Simulation summary

formula  case  method  remark  result
m-phase HfO2(001) on an amorphous SiO2 layer  O vacancy with 2 Al in place of 2 Hf beside it (charge +2; 1.2 Å into the monoclinic HfO2 from the interface; nearest its centre are O at 2.2 Å, O at 2.2 Å and O at 2.3 Å) in a stack  PBEsol on HSE06 geometries  atoms' shifts narrowly missed their lab check; one small model of the interface; atoms move off their sites  initial-state Hf 4f XPS shift produced by the defect at a single atomic site 4.2 Å from its center 0.38 eV
HfO2 (amorphous) on WS2 (monolayer)  O dangling bond (backed by one Hf) with F in place of the O (charge 0; 1.5 Å into the amorphous HfO2 from the interface; nearest its centre are F at 0.0 Å, Hf at 1.9 Å and O at 2.9 Å) in a stack  PBEsol on HSE06+D3(BJ) geometries  atoms' shifts narrowly missed their lab check; one small model of the interface  initial-state Hf 4f XPS shift produced by the defect at a single atomic site 1.9 Å from its center 0.26 eV; defect-induced initial-state O 1s binding-energy shift averaged over 2 atoms 2.9 Å from the defect center -0.01 eV; initial-state O 1s BE shift due to the defect for the atom with the 3rd highest of 3 distinct values 3.0 Å from its center -0.25 eV; initial-state O 1s core-electron binding energy shift (ΔCEBE) induced by the defect on one atom lying 3.0 Å from its centre, the 2nd of 3 classes at that radius from highest to lowest value 0.01 eV; defect-induced initial-state O 1s binding-energy shift for one atom 3.0 Å from the defect center (highest value among 3 site types at that distance) 0.07 eV; initial-state O 1s XPS shift produced by the defect at a single atomic site 3.1 Å from its center -0.02 eV
orthorhombic Hf0.5Zr0.5O2 MIM structure (W(001) electrodes, O excess of 6.0 atoms/nm²)  La on Zr's site (2.7 Å into the orthorhombic Hf0.5Zr0.5O2 from the electrode's outer plane that the polarization points towards; nearest its centre are La at 0.0 Å, O at 2.3 Å and O at 2.4 Å) in a stack  PBEsol on r2SCAN geometries  atoms' shifts narrowly missed their lab check; one small model of the interface; the stack has a lower, rebuilt form; includes a wider rearrangement of the stack  initial-state Hf 4f XPS shift produced by the defect at a single atomic site 3.7 Å from its center 0.32 eV; initial-state O 1s XPS shift produced by the defect at a single atomic site 3.8 Å from its center -0.01 eV